DFT results

When cubic Laves phase Au$_{2}$Bi is calculated with r²SCAN, the bulk elastic modulus is 111 GPa.

When Pm (P63/mmc) is measured, the bulk modulus is 38 GPa (298 K). When Pm (space group Fm-3m) is calculated with LDA, the bulk elastic modulus is 40 GPa.

When Sc$_{5}$Al$_{2}$Sb$_{7}$ (space group C2/m) is calculated with SevenNet-l3i5 (machine-learned potential), the bulk elastic modulus is 54 GPa.

We ran PET-OMat-S (machine-learned potential) on Al$_{3}$N$_{2}$P (space group P3m1) and found that its bulk elastic modulus is 128 GPa.

When Co$_{3}$PdGeSi$_{3}$ (space group Pm) is calculated with MACE-MPA-0 (machine-learned potential), the bulk elastic modulus is 164 GPa.

Experimentally, Mo (Im-3m) has a bulk modulus of 272 GPa. We ran LDA on bcc Mo and found that its bulk elastic modulus is 291 GPa.

When GeMo3C3Sn (space group P3m1) is calculated with PET-OMat-S (machine-learned potential), the bulk elastic modulus is 116 GPa.

Measurements on Ti (phase not stated) find a bulk modulus of 109.4 GPa (100 K, isothermal). When Ti (space group Fm-3m) is calculated with r²SCAN, the bulk elastic modulus is 112 GPa.

When PdCuSn$_{2}$ (space group P$\bar{3}$m1) is calculated with SevenNet-0 (machine-learned potential), the bulk elastic modulus is 90 GPa.

We ran MACE-MPA-0 (machine-learned potential) on SnZnSe2 (space group R-3m) and found that its bulk elastic modulus is 57 GPa.

When CaPtZnGa (space group R3m) is calculated with PET-OMAD-S (machine-learned potential), the bulk elastic modulus is 64 GPa.

As measured, Cu (Fm-3m) has a bulk modulus of 131 GPa. When Cu (space group Fm$\bar{3}$m) is calculated with PBEsol, the bulk elastic modulus is 168 GPa.

We ran PBEsol on AlGa$_{3}$N$_{4}$ (space group P3m1) and found that its bulk elastic modulus is 192 GPa.

We ran PBE on SbTaO$_{4}$ (space group Cmmm) and found that its bulk elastic modulus is 148 GPa.

When Pt (Fm-3m) is measured, the bulk modulus is 278 GPa (compressibility). When Pt (space group Fm$\bar{3}$m) is calculated with PBE, the bulk elastic modulus is 250 GPa.

When Ba$_{2}$TiNbO$_{6}$ (space group P4/mmm) is calculated with MACE-MPA-0 (machine-learned potential), the bulk elastic modulus is 158 GPa.